Within HSE06 hybrid DFT, Cs3RbZn2F9 (P-3m1) is found to have a calculated energy band gap of 0.00 eV.
Within HSE06 hybrid DFT, orthorhombic Ir2Sr3Ge3 (Cmcm) is found to have a calculated energy band gap of 0.00 eV.
Within HSE06 hybrid DFT, orthorhombic MnMgSe2 (Pna2_1) is found to have a calculated energy band gap of 3.53 eV.
Ta2MnFe (P4/mmm) was studied in r2SCAN meta-GGA, where its calculated energy band gap equals 0.00 eV.